compound	symmetry	system	theory	remark	result
SrPdIn	Pnma	(001) surface, 16.9 Å film	DFT-HSE06	-	workfunction 2.57 eV
tetragonal LaFeIrSi2 (100)	I-4m2, #119	10.2 Å slab	DFT-r2SCAN	doubtful	workfunction 3.80 eV
Fe3Ge	Fm-3m	-	PBEsol+DMFT	-	largest long-lived d-shell local moment in the paramagnetic state 2.347 Bohr magnetons; largest instantaneous d-shell magnetic moment 2.605 Bohr magnetons
monoclinic PbGe2Br6	C2/m, #12	-	DFT-HSE06	-	computed bandgap energy 2.99 eV
monoclinic CaRhZn	C2/m, #12	-	vdW-DF-cx	-	density of states N(E) averaged over approximately EF ± 0.4 eV 0.554 states/eV per atom
tetragonal CaMg5Y4 (101)	P4/mmm, #123	11.1 Å slab	DFT-HSE06	-	density of states N(E) averaged over approximately EF ± 0.2 eV 0.878 states/eV per atom
tetragonal Ti2Ta5Nb	I4/mmm, #139	Ta_Nb (q = 0), vs. pure elements, 32 atoms/cell	DFT-PBEsol	-	formation energy E_f 0.02 eV
ThSi2-type YSi2	I41/amd	Mg substituting for Si, 1 in 20	DFT-r2SCAN	-	density of states N(E) averaged over approximately EF ± 0.4 eV 0.399 states/eV per atom